Calculated properties

In-Ga-Zn oxide (amorphous, 4:1:1 metal atomic ratio), O atom (bonded to 2 In and 1 Ga; to 3 In and 1 Ga without the defect; 1.68 Å from the defect) at interstitial H (charge -1; as a hydroxyl; nearest metals Ga at 2.5 Å, In at 2.6 Å, In at 2.7 Å, Ga at 2.8 Å and In at 3.1 Å) | r²SCAN (remark: not checked against measurements; a learned potential made the glass; metals trap two of the electrons, and in HSE06 such forms are almost never as stable as charge +1; includes a lasting rearrangement of the glass; without the cell's charged background, about 0.2 eV higher per unit of positive charge; with the core hole its sign may differ) | O 1s binding energy shift in the initial-state approximation, relative to the O mean in the pristine film -0.13 eV | initial-state O 1s core-level shift (CLS) from the same atom's binding energy in the pristine structure -0.11 eV
Si-O bond breaking by acid hydrolysis (H3O⁺, aqueous) in the SiF3-OSi(OH)F2 cluster model of SiO2, 3 further explicit waters, etchant at 1 mol/L, associative path | ωB97M-V/SMD//B3LYP-D4 (remark: this method missed its lab check; probably too high, as the hydronium must stay beside the bond) | gas-phase electronic contribution to ΔG‡ at 25 °C 107.0 kJ/mol | ΔΔG‡_solv (continuum model, 25 °C) -95.3 kJ/mol | ZPE contribution to ΔG‡ at 25 °C -0.4 kJ/mol | thermal contribution to the activation enthalpy (excluding zero-point energy) at 25 °C -4.6 kJ/mol | entropic contribution (−TΔS‡) to the Gibbs free energy of activation at 25 °C 64.7 kJ/mol
zincblende Ga0.75Sc0.25N with 16.7% La cation substitution, stress-free, one quasi-random Ga28Sc12La8N48 cell | r²SCAN (remark: not checked against measurements) | a lattice parameter 4.759 angstrom
CHCHC* → CHC* + CH* on Ni-terminated δ-Ni2Si(100) (b < a < c) | harmonic transition-state theory on rev-vdW-DF2 (remark: this method missed its lab check on barriers) | log10 kf(200 °C) in s⁻¹ -6.1 | log10 kf(300 °C) in s⁻¹ -2.6 | log10 kf(400 °C) in s⁻¹ -0.1 | base-10 logarithm of the per-site reverse rate constant in s⁻¹ at 300 °C and unit coverages 5.6
baddeleyite-type hafnium oxide, O vacancy, fourfold O site, charge +2 | HSE (remark: a lower structure may have been missed; this charge state may not be the stable one) | separation between the vacant lattice site and its 3rd nearest oxygen atom 2.45 angstrom | vacancy–O distance (4th nearest O atom) 2.48 angstrom
Ti-doped polar orthorhombic ZrO2 (Pca2₁) with Ti on 12.5% of cation sites, stress-free, one quasi-random Zr28Ti4O64 cell | r2SCAN+rVV10 (remark: not checked against measurements; uncertain, as one strain is very soft) | bulk modulus (Voigt–Reuss–Hill average) 149 GPa | shear modulus (Voigt–Reuss–Hill average) 97 GPa
the reaction Rh(EtCp)(cod)* + O* → Rh(cod)* + cyclo[C(CH2CH3)(O)CHCHCHCH]* on Rh(111), cod: 1,5-cyclooctadiene | RPBE//rev-vdW-DF2 (remark: the path may rise further; only an estimate, as no saddle converged) | energy barrier measured from the isolated adsorbed reactants 0.68 eV
gas-phase dissociation CH2SiMe3 → SiMe3 + CH2, parent molecule: trimethylsilylmethyl radical | r2SCAN-D4//ωB97X-D3(BJ) (remark: not checked against measurements) | ΔE_diss(0 K) 4.14 eV
tantalum arsenide [#109], suspended 1.64 nm diameter [100]-oriented nanowire, 42 atoms per repeat, as Ta21As21, 300 K, current along the wire | r²SCAN (remark: not checked against measurements; partly reconstructed from the ideal cut; magnetic here, unlike the bulk, perhaps spuriously; functionals differ widely on its moments; its moments gain little, and may vanish with more k-points; the k-mesh may miscount a channel) | ballistic conductance 4.57 G₀ | Sharvin conductance per unit area 0.167 ×10¹⁵ S/m² | ballistic conductance per unit area relative to bulk 4.10 | conductivity ratio σ/σ_bulk assuming equal, constant relaxation times 1.19 | percentage of ballistic conductance carried by majority-spin electrons 50 %
tetragonal polymorph of ZrO2 (P42/nmc) with 12.5% of its cation sites taken by Sc and 12.5% by Ta, stress-free, one quasi-random Zr24Sc4Ta4O64 cell | r2SCAN+rVV10 (remark: not checked against measurements) | smallest of the three pseudocubic lattice parameters 5.062 angstrom | intermediate pseudocubic lattice parameter 5.069 angstrom | longest pseudocubic axis 5.197 angstrom
tungsten [#229], He on an interstitial site at the 90° (edge) 1/2⟨111⟩ dislocation, Burgers vector 1/2⟨111⟩, line along ⟨112⟩, glide plane (110), one defect per 7.7 Å of line | GGA-PBEsol (remark: the same calculation in r2SCAN missed its lab check) | dislocation binding energy Eb (Eb > 0 means attraction) 3.02 eV
Mg_In near the a-HfO2/a-In3GaZn2O8 interface, 3.2 Å into the amorphous In3GaZn2O8 from interface 1 | TASK (remark: one site in one model; shallow levels aren't counted) | stable charge state at the VBM of amorphous In3GaZn2O8 1 e | defect charge state with the Fermi level at the conduction band edge of amorphous In3GaZn2O8 -1 e
asymmetric 35.4° grain boundary (1 -4 1)/(-11 -4 5) (Σ27) in CsCl-type ScAl | r²SCAN (remark: a lower structure may exist; may depend on the cell's size) | V_exc per unit area 0.41 angstrom | minimum Al-Al internuclear distance 2.54 angstrom | shortest Al–Sc interatomic distance 2.73 angstrom | minimum Sc-Sc internuclear distance 3.02 angstrom
CaCu5-type SrCu5, r2SCAN structure | HSE06 + Boltzmann transport with a constant mean free path (remark: not checked against measurements) | transverse orbital magnetoresistance Δρ/ρ at Bλ = 100 T nm (averaged over three axes) 2.5 % | transverse orbital magnetoresistance Δρ/ρ at Bλ = 1000 T nm (averaged over three axes) 52 % | longitudinal orbital MR (three-axis average, field × mean free path = 100 T nm) 1.2 % | longitudinal orbital MR (three-axis average, field × mean free path = 1000 T nm) 21 %
non-crystalline SiO2 with 4.1 surface OH groups per square nanometer, WCl5 adsorbed on a full inhibitor layer of bis(dimethylamino)dimethylsilane (bound by SiMe2(NMe2)2 + H* → SiC4H12N* + C2H7N; 2.1 per nm²), less one molecule per cell,, 1.45 nm² cell | r2SCAN+rVV10 (remark: not checked against measurements; a better pose may have been missed; one patch of a glass that a learned potential made; the reference layer relaxed to a lower form; the slab has a lower form) | molecular adsorption energy, E(surface + molecule) − E(surface) − E(molecule) -0.94 eV
N on O's site in amorphous In-Ga-Zn oxide (In:Ga:Zn = 3:1:2), at an O site originally bonded to Ga at 1.80 Å, In at 2.07 Å, In at 2.24 Å, Fermi level at the conduction band minimum, against ½N2 and ½O2 | HSE06 (relaxed in HSE06) (remark: a learned potential made the glass; not checked against measurements, and a related check on crystals missed; one site in one model) | energy of formation for charge state +1 4.76 eV | energy of formation for charge state 0 4.62 eV | energy of formation for charge state -1 4.06 eV
adsorption system of SiF2 on hydroxylated TiO2(001) (anatase), 4.7 terminal OH nm^-2, coverage 0.78 per nm², intact | r2SCAN+rVV10 (remark: the gap nearly closes, so it's sensitive to the cell and method; the real surface's reconstruction is left out; a bond of the surface opens) | shortest interfacial Si-O bond, adsorbate Si to substrate O 1.71 angstrom | largest change in Si-F bond length on adsorption -0.018 angstrom
Σ59 (7-13)[11-2] symmetric tilt grain boundary in diamond-cubic Ge | r²SCAN (remark: not checked against measurements) | γGB 0.643 J/m² | grain boundary expansion (excess volume per unit area) 0.07 angstrom
the reaction Ni(tmeda)Cl2* → Ni(tmeda)Cl* + Cl* on Al/Ni-terminated NiAl(110), tmeda: tetramethylethylenediamine | RPBE//rev-vdW-DF2 (remark: may be bound too weakly, as this method favours another spin; further bonds break past the saddle) | transition-state energy relative to the adsorbed reactant 0.37 eV | transition-state energy referenced to the vapour-phase reactant 0.29 eV
amorphous InGaZnO4, In atom (with a share of the trapped electrons; neighbours O at 2.15, 2.20, 2.35 and 2.37 Å; nearest metal Zn at 2.88 Å; 1.84 Å from the defect) at an O vacancy (charge 0; the missing O was bonded to 2 In and 1 Zn; nearest metals Zn at 1.7 Å, In at 1.8 Å, In at 2.2 Å, Zn at 2.7 Å and Zn at 3.1 Å) | LAK ΔSCF on r2SCAN geometries (remark: not checked against measurements; a learned potential made the glass) | In 3d core-level shift (CLS) from the mean In binding energy in the pristine film -0.14 eV
N_O defect in a-In-Ga-Zn-O with a cation ratio of In:Ga:Zn = 1:2:1, at an O site originally bonded to Ga at 1.88 Å, Ga at 1.93 Å, Ga at 1.98 Å, Fermi level at the conduction band minimum, against ½N2 and ½O2 | HSE (remark: a learned potential made the glass; not checked against measurements, and a related check on crystals missed; a single hole may be bound too weakly; one site in one model) | energy of formation for charge state 0 4.68 eV
formation of the VF4⁺/F⁻ ion pair in electron collisions with free VF5 molecules | PBE0-D3(BJ)//ωB97X-D3(BJ) (remark: not checked against measurements) | thermochemical reaction threshold ΔE(0 K) 9.86 eV
YRhSn [P-62m], r2SCAN structure | r2SCAN + spin-orbit coupling + Boltzmann transport with a constant mean free path (remark: the same calculation in r2SCAN missed its lab check; so anisotropic that a polycrystal's value can lie far from the mean) | Hall carrier concentration nH at 295 K (from the magnitude of the mean RH) 1.69 ×10²² cm⁻³ | Hall mobility per nanometre of carrier mean free path (T = 295 K) 1.77 cm² V⁻¹ s⁻¹
B3 Rh7 [#186], r2SCAN structure | HSE06 + Boltzmann transport with a constant mean free path (remark: the same calculation in r2SCAN missed its lab check) | Hall carrier concentration nH at 295 K (from the magnitude of the mean RH) 20.0 ×10²² cm⁻³ | Hall mobility per nanometre of carrier mean free path (T = 295 K) 0.213 cm² V⁻¹ s⁻¹
gas-phase DEA reaction WOI2 + e⁻ → WOI⁻ + I | B2GP-PLYP-D3(BJ)//ωB97X-D3(BJ) (remark: not checked against measurements; a ground state's spin is unsure) | thermochemical reaction threshold ΔE(0 K) 1.68 eV
In-Zn-O in the amorphous phase (In:Zn at. ratio 1:1), Zn atom (neighbours O at 1.96, 1.98, 1.98 and 2.04 Å; H at 1.71 Å; nearest metal Zn at 2.71 Å; 1.71 Å from the defect) at interstitial H (charge 0; as H on metal; nearest metals Zn at 1.7 Å, In at 2.1 Å, Zn at 2.4 Å, Zn at 2.9 Å and In at 3.0 Å) | LAK on r2SCAN geometries (remark: a learned potential made the glass; the structure isn't a minimum in HSE06; the isotropic part lacks core polarization; this form is never the stable one in HSE06) | isotropic part of the ⁶⁷Zn hyperfine interaction -55.6 MHz | principal ⁶⁷Zn hyperfine coupling constant of smallest magnitude -37.1 MHz | principal ⁶⁷Zn HFCC (middle in magnitude) -55.5 MHz | largest-magnitude principal value of the ⁶⁷Zn hyperfine tensor -74.2 MHz
gas-phase ion-pair formation e⁻ + CF3CF=CHF → CHF=CF⁻ + CF3⁺ + e⁻, parent molecule: (Z)-1,2,3,3,3-pentafluoropropene | CCSD(T)//ωB97X-D3(BJ) (remark: not checked against measurements) | thermochemical reaction threshold ΔE(0 K) 11.72 eV
hydroxylated m-ZrO2(-111), bridging OH coverage 4.5 nm⁻², reaction O-H* + HfCpCl3 → O-HfCl3* + CpH (HfCpCl3 = trichloro(cyclopentadienyl)hafnium), 1.33 nm² cell | r2SCAN+rVV10 (remark: this method missed its lab check on barriers; a higher saddle may lie on the way) | transition-state level, with the zero of energy at the separated reactants -1.84 eV
prereaction complex for gas-phase formation of Zn(NH2NH)Cl and HCl from ZnCl2 and N2H4 by protonolysis, singlet | ωB97X-D3(BJ) | ΔS(298 K, 1 bar) relative to separated reactants -126.9 J/(mol K) | Hirshfeld charge of the first reactant fragment -0.22 e
gas-phase DI channel e⁻ + MoFCl → 2e⁻ + MoCl⁺ + F | PBE0-D3(BJ)//ωB97X-D3(BJ) (remark: not checked against measurements) | thermochemical reaction threshold ΔE(0 K) 13.10 eV
Si-doped polar orthorhombic Hf0.5Zr0.5O2 (Pca2₁) with Si on 3.12% of cation sites, stress-free, one quasi-random Zr16Hf15SiO64 cell, uniform polarization reversal with oxygen crossing the cation planes, through Pbcm | LDA (remark: not checked against measurements) | energy barrier for polarization reversal 153.6 meV per formula unit | energy of the switched state relative to the initial state, with the dopant sites unchanged 1.0 meV per formula unit | spontaneous polarisation along c, taken as half the switched charge 71.0 μC/cm2
As4 Nb5 Pd4 [#87], r2SCAN structure | GGA-PBEsol | ballistic conductance per unit area across the (001) plane 0.331 ×10¹⁵ S/m² | ballistic conductance per unit area across the (100) plane 0.283 ×10¹⁵ S/m² | ballistic conductance per unit area across the (110) plane 0.280 ×10¹⁵ S/m² | ballistic conductance per unit area across the (101) plane 0.326 ×10¹⁵ S/m² | ballistic conductance per unit area across the (111) plane 0.321 ×10¹⁵ S/m²